DFT results

HfPt5 [Cmmm] by MS-B86bl (remark: doubtful: it includes the strain energy of another functional's geometry) -> formation energy -0.76 eV/atom
Zr3TiP2Se4 [Pm] by rVV10 -> formation energy -1.26 eV/atom
WNbO4 [Imm2] by GGA-PBEsol -> formation energy -2.01 eV/atom
CrFe4Co [F-43m] by GGA-PBEsol (remark: doubtful) -> formation energy 0.13 eV/atom